DFT results

compound, system, theory, remark, result
reaction AlCl* → Al* + Cl* on Al/Cu-terminated θ-CuAl2(101), -, harmonic transition-state theory on r²SCAN+rVV10//rev-vdW-DF2, the same calculation in rev-vdW-DF2 missed its lab check on barriers, "log10 of the forward rate constant in s⁻¹ (200 °C) 7.1; log10 of the forward rate constant in s⁻¹ (300 °C) 8.0; log10 of the forward rate constant in s⁻¹ (400 °C) 8.6; log10 of the backward rate constant in s⁻¹ (300 °C, per site at unit coverages) 7.1; log10 of the reaction probability per collision from the gas (300 °C) 0.0"
Langmuir–Hinshelwood step RuF5* + Zn* → RuF4* + ZnF* on the (0001) surface of Ru precovered with 15.7 Zn per nm², supercell area of 1.02 nm², harmonic transition-state theory on r²SCAN+rVV10//rev-vdW-DF2, "the same calculation in rev-vdW-DF2 missed its lab check on clean surfaces' barriers; an adsorbed state may be short-lived; it may split as it lands; the barrier may be too low, as DFT didn't follow the whole path; no saddle, as the path falls straight to the products; may be too fast, as any rise to the separated fragments isn't counted", "log10 of the forward rate constant in s⁻¹ (200 °C, per site at unit coverages) 13.0; log10 of the forward rate constant in s⁻¹ (300 °C, per site at unit coverages) 13.1; log10 of the forward rate constant in s⁻¹ (400 °C, per site at unit coverages) 13.1"
N2H4* → NH2NH* + H* on acac-precovered Mo(321) (1.8 acac/nm²), "1.67 nm² cell, acac: acetylacetonate", harmonic transition-state theory on rev-vdW-DF2, this method missed its lab check on clean surfaces' barriers; the layer has a lower arrangement that the search missed, "log10 of the forward rate constant in s⁻¹ (200 °C) 9.0; log10 of the forward rate constant in s⁻¹ (300 °C) 9.6; log10 of the forward rate constant in s⁻¹ (400 °C) 10.1; log10 of the backward rate constant in s⁻¹ (300 °C, per site at unit coverages) -2.2"
the reaction HCOOH* → HCO* + OH* on Rh(211) precovered with 9.4 CO per nm², 1.07 nm² cell, harmonic transition-state theory on r²SCAN+rVV10//rev-vdW-DF2, the same calculation in rev-vdW-DF2 missed its lab check on clean surfaces' barriers; the slab's lower magnetic state isn't used, "log10 of the forward rate constant in s⁻¹ (200 °C) -5.7; log10 of the forward rate constant in s⁻¹ (300 °C) -2.5; log10 of the forward rate constant in s⁻¹ (400 °C) -0.3; log10 of the backward rate constant in s⁻¹ (300 °C, per site at unit coverages) 0.9; log10 of the reaction probability per collision from the gas (300 °C, if the layer doesn't block it) -10.8"
bond cleavage in CH3O* yielding HCHO* + H* on ε-TaN(10-11) terminated by N atoms, -, harmonic transition-state theory on optB88-vdW//rev-vdW-DF2, the same calculation in rev-vdW-DF2 missed its lab check on barriers, "log10 of the forward rate constant in s⁻¹ (200 °C) 0.8; log10 of the forward rate constant in s⁻¹ (300 °C) 2.8; log10 of the forward rate constant in s⁻¹ (400 °C) 4.3; log10 of the backward rate constant in s⁻¹ (300 °C, per site at unit coverages) -2.8"
reaction Zr(N(CH3)2)4* + H* → Zr(N(CH3)2)3* + HN(CH3)2* on Al-terminated D023-ZrAl3(110), -, harmonic transition-state theory on rev-vdW-DF2, this method missed its lab check on barriers, "log10 of the forward rate constant in s⁻¹ (200 °C, per site at unit coverages) 0.7; log10 of the forward rate constant in s⁻¹ (300 °C, per site at unit coverages) 2.9; log10 of the forward rate constant in s⁻¹ (400 °C, per site at unit coverages) 4.5; log10 of the backward rate constant in s⁻¹ (300 °C, per site at unit coverages) -1.5"
formation of CH2CH2I* and H* from CH3CH2I* on the Ir(111) slab with Cp preadsorbed at a surface density of 1.9 nm⁻², supercell area of 1.61 nm², harmonic transition-state theory on RPBE//rev-vdW-DF2, "the layer has a lower arrangement that the search missed; further bonds break past the saddle; the reactant is unbound in this method, so this means little", log10 of the forward rate constant in s⁻¹ (200 °C) 9.2; log10 of the forward rate constant in s⁻¹ (300 °C) 9.8; log10 of the forward rate constant in s⁻¹ (400 °C) 10.3
breakdown of SiCl2CH3 already adsorbed on tungsten (110) into CH3* and SiCl2*, -, harmonic transition-state theory on optB88-vdW//rev-vdW-DF2, "the same calculation in rev-vdW-DF2 missed its lab check on barriers; only an estimate, as no saddle converged; further bonds break past the saddle", "log10 of the forward rate constant in s⁻¹ (200 °C) 2.1; log10 of the forward rate constant in s⁻¹ (300 °C) 4.1; log10 of the forward rate constant in s⁻¹ (400 °C) 5.4; log10 of the backward rate constant in s⁻¹ (300 °C, per site at unit coverages) 4.7"
dissociation of adsorbed SiI2OCH(CH3)2 into adsorbed SiIOCH(CH3)2 and adsorbed I on the Si-terminated (021) surface of C49-TiSi2 (indexed with a < c < b), -, harmonic transition-state theory on optB88-vdW//rev-vdW-DF2, the same calculation in rev-vdW-DF2 missed its lab check on barriers; the saddle is mainly another motion than the bond's breaking, "log10 of the forward rate constant in s⁻¹ (200 °C) 10.7; log10 of the forward rate constant in s⁻¹ (300 °C) 10.9; log10 of the forward rate constant in s⁻¹ (400 °C) 11.1; log10 of the backward rate constant in s⁻¹ (300 °C, per site at unit coverages) 5.3"
the reaction CH3N(CH2)CH3* → CH3N(CH2)CH2* + H* on Al/Cu-terminated η2-CuAl(001) (axes b < c < a), -, harmonic transition-state theory on rev-vdW-DF2, this method missed its lab check on barriers, "log10 of the forward rate constant in s⁻¹ (200 °C) -0.8; log10 of the forward rate constant in s⁻¹ (300 °C) 1.6; log10 of the forward rate constant in s⁻¹ (400 °C) 3.3; log10 of the backward rate constant in s⁻¹ (300 °C, per site at unit coverages) 0.7"
the reaction Al(CH2CHCH2)(CH3)2* → Al(CH3)2* + CH2CHCH2* on Al-terminated Ni2Al3(10-11), -, harmonic transition-state theory on optB88-vdW//rev-vdW-DF2, the same calculation in rev-vdW-DF2 missed its lab check on barriers, "log10 of the forward rate constant in s⁻¹ (200 °C) 12.4; log10 of the forward rate constant in s⁻¹ (300 °C) 12.6; log10 of the forward rate constant in s⁻¹ (400 °C) 12.8; log10 of the backward rate constant in s⁻¹ (300 °C, per site at unit coverages) 9.7; log10 of the reaction probability per collision from the gas (300 °C) 0.0"
the reaction MoBr4* + H* → MoBr3* + HBr* on Si-terminated tetragonal MoSi2(112) precovered with 7.3 H per nm², 1.24 nm² cell, harmonic transition-state theory on rev-vdW-DF2, "this method missed its lab check on clean surfaces' barriers; the surface itself rearranges; the layer rearranges into a higher form than its reference, and a lower one may exist; only an estimate, as no saddle converged; may be too fast, as any rise to the separated fragments isn't counted", "log10 of the forward rate constant in s⁻¹ (200 °C, per site at unit coverages) -5.9; log10 of the forward rate constant in s⁻¹ (300 °C, per site at unit coverages) -2.4; log10 of the forward rate constant in s⁻¹ (400 °C, per site at unit coverages) 0.1"